| Formula | Space group | System | Functional | Remark | Result |
|---|---|---|---|---|---|
| amorphous In-Ga-Zn oxide (In:Ga:Zn = 1:1:4) | - | O atom (bonded to 2 Ga and 1 Zn; 2.90 Å from the defect) at an O vacancy holding two H (charge +2; as one H on metal and a hydroxyl; the missing O was bonded to 2 Ga and 1 Zn; nearest metals Ga at 1.8 Å, Zn at 1.9 Å, Ga at 2.0 Å, Ga at 3.2 Å and Ga at 3.4 Å) | DFT (r2SCAN) | such values missed their lab check; a learned potential made the glass | ¹⁷O quadrupolar coupling constant C_Q 4.79 MHz; quadrupolar asymmetry 0.64 |
| gaseous CuS | - | name: copper monosulfide | binary-encounter-Bethe (BEB) theory on Hartree-Fock orbitals with an ωB97M-V threshold | not checked against measurements; Hartree-Fock's electronic state may differ from DFT's | peak value of the total electron ionisation cross-section Q_ion 7.14 Å²; incident electron energy at maximum ionization cross section 72 eV |
| the reaction HCHO* → CH2* + O* on Si-terminated TaSi2(10-12) | - | - | optB88-vdW//rev-vdW-DF2 | not checked against measurements; the surface itself rearranges | reaction energy with each species adsorbed separately -1.37 eV |
| Mo | Im-3m | interstitial O, most stable site, O next to 6 Mo | DFT (r2SCAN) | - | energy quantum of the softest of the three localised oxygen vibrations with the host held fixed 12 meV; ħω_2 of O in the frozen host (ω1 ≤ ω2 ≤ ω3) 12 meV; energy of the highest of the three local vibrational modes of O in a frozen host lattice 95 meV |
| antipolar Pbca ZrO2 co-doped with 6.25% Gd and 3.12% Ce on the cation sublattice and charge-compensated by 1.56% vacancies on the O sublattice | - | stress-free, Zr29Gd2CeO63 SQS supercell, one configuration | r2SCAN+rVV10 | not checked against measurements; 4f levels left out | theoretical E_gap (counting any defect levels) 2.36 eV |
| gaseous C6H5Cl | - | name: chlorobenzene | ωB97M-V//ωB97X-D3(BJ) | - | C 2p AO contribution to the ionized MO (vertical ionization) 77 %; Cl 3p AO contribution to the ionized MO (vertical ionization) 21 %; r_rms (ionized orbital, vertical ionization) 2.1 angstrom |
| gas-phase ion-pair formation e⁻ + AlMe2(vinyl) → AlMe2⁺ + C2H3⁻ + e⁻ | - | - | CCSD(T)//ωB97X-D3(BJ) | not checked against measurements | reaction threshold energy from thermochemistry at 0 K 9.45 eV |
| two-atom system of uncharged B and Ti in free space | - | lowest state found, impact parameter b = 0, vs. Ecm | scalar-relativistic MP2 | not checked against measurements | r_min at 1 eV 1.383 angstrom; r_min at 3 eV 1.268 angstrom; r_min at 10 eV 1.102 angstrom; r_min at 100 eV 0.699 angstrom; r_min at 300 eV 0.4956 angstrom; r_min at 1000 eV 0.3065 angstrom |
| Sr-substituted polar orthorhombic Hf0.5Zr0.5O2 with Sr on 6.25% of cation sites and 3.12% of the O sites vacant to compensate it | - | (001) thin film under 0% biaxial strain, one quasirandom Hf15Zr15Sr2O62 supercell | r2SCAN+rVV10 | - | mean qB(Sr) 1.60 e; mean qB(Hf) 2.72 e; mean qB(Zr) 2.68 e; mean qB(O) -1.36 e |
| gas-phase reaction ZrF2Cl2 → ZrFCl2 + F | - | - | ωB97M-V//PBE0-D3(BJ) | not checked against measurements | bond-breaking enthalpy at 298 K 635.8 kJ/mol; Gibbs free energy of reaction at 298 K and 1 bar 594 kJ/mol; Gibbs free energy of reaction at 500 K and 1 bar 566 kJ/mol; Gibbs free energy of reaction at 700 K and 1 bar 538 kJ/mol |
| SiMe3Cl adsorbed on bare hexagonal La2O3(0001) | - | coverage 0.83 per nm², intact | HSE06-D3//r2SCAN+rVV10 | not checked against measurements; at best metastable, as a reacted form is lower in r2SCAN+rVV10 | adsorption energy (negative if bound) -0.79 eV |
| the aqueous cleavage of the Ge-Si bond of Ge(OH)2F-SiH3 (a cluster model of SiGe) by HF | - | 3 further explicit waters, etchant at 1 mol/L, associative path | r2SCAN-D4/SMD//B3LYP-D4 | this method missed its lab check | Gibbs free energy of the reactant complex relative to the separated reactants at 25 °C 17.3 kJ/mol; Gibbs energy change at 25 °C on going from the separated reactants to transition state 1 (Ge-F formation accompanied by 2 H transfers) 20.8 kJ/mol; Gibbs free energy of the intermediate (adduct) relative to the separated reactants at 25 °C 11.6 kJ/mol; ΔG(separated reactants → TS2) for Ge–Si bond cleavage with transfer of hydrogen at 25 °C 164.2 kJ/mol; relative Gibbs energy of the post-reaction complex (25 °C, separated reactants as zero) -4.9 kJ/mol |
| an O vacancy with added N near the interface of amorphous Al2O3 on amorphous InGaZnO4 | - | 5.1 Å into the amorphous Al2O3 from interface 1 | DFT (r2SCAN) | one site in one model; the same calculation in HSE06 missed its lab check | (+1/0) charge transition level above the a-InGaZnO4 VBM 0.54 eV; (0/-1) charge transition level above the a-InGaZnO4 VBM 1.33 eV |
| clean (10-10)-oriented slab of wurtzite ZnO | - | top Zn atom (originally bonded to 3 O) carrying 1 OCH3 (the surface has 1 H on its O atoms), surface area of 1.34 nm² per cell | r2SCAN+rVV10 | a state may be metastable | Bader partial charge on the zinc atom 1.31 e; Q_Bader(ligands, total) -0.66 e; outward relaxation of the Zn atom 0.41 angstrom; bond length from the Zn atom to its nearest bonded surface atom 1.91 angstrom; number of bonds still linking the Zn atom to the surface 3 |
| diamond cubic Si | Fd-3m | substitutional Ag dopant (Ag_Si), charge -2, spin 1/2, about C1 symmetry, nucleus: Si with 4 Si at 2.36 to 2.37 Å, 5.84 Å from the atom with the most spin | DD-PBE0 on HSE06 geometries | - | atomic spin population (Voronoi partitioning) 0.040 electrons |
| m-HfO2(010) with TiN(001) top and bottom electrodes and 3.7 additional O atoms per nm² | - | N atom (bonded to 6 Ti at 2.09 to 2.12 Å; 4.3 Å into the electrode from the electrode's outer plane) in a stack | r2SCAN ΔSCF | atoms' shifts narrowly missed their lab check; one small model of the interface | N 1s binding energy relative to the Fermi level, calibrated to one measured line 397.16 eV; ΔEB(N 1s) relative to the mean line inside the electrode 0.00 eV |